- Hf₂SeTe₃ [#8]: HSE06+D3(BJ) (remark: doubtful: it includes the strain energy of another functional's geometry) ΔH_mix relative to HfSe₂ (P3̄m1) and HfTe₂ (P3̄m1) 9.182 meV atom⁻¹